Simulation summary

ωB97M-V//ωB97X-D3(BJ) run on the gas-phase dissociative ionization e⁻ + Ir(OAc)2 → Ir(OAc)⁺ + OAc + 2 e⁻ (remark: not checked against measurements) finished: thermochemical threshold at 0 K = 12.73 eV
HSE06 on r²SCAN geometries run on amorphous In-Ga oxide (In:Ga = 2:1), O atom (bonded to 4 In and 1 Ga at 1.93 to 2.56 Å), defect-free, quenched sample 2 (remark: such values missed their lab check; a learned potential made the glass; the sign means little, as η is near 1) finished: electric quadrupole coupling constant C_Q of the O-17 nucleus = 0.72 MHz
r²SCAN+rVV10 run on initially clean (10-10) facet of wurtzite-phase ZnO with HCl adsorbed to an areal density of 1.5 × 10¹⁴ cm⁻², 1.34 nm² supercell finished: mean QTAIM (Bader) atomic charge in the starting surface, surface Zn subsequently bonded to 1 added Cl = 1.24 e, post-modification mean Bader charge of surface Zn bound to 1 added Cl = 1.26 e, average initial length of the Zn–O back bonds left unbroken by the modification, for surface Zn atoms that bond to 1 added Cl = 1.888 Å, avg. Zn-O back bond length, modified surface, intact bonds, surface Zn with 1 added Cl = 1.984 Å
scalar-relativistic r²SCAN run on isolated neutral Ge–In atom pair, lowest electronic state found, classical scattering, repulsive part of the potential, In projectile on a stationary Ge target, lab-frame energy (remark: not checked against measurements; the basis may hold a barely bound electron too tightly) finished: nuclear stopping cross section at 7743 eV = 3110 eV Å²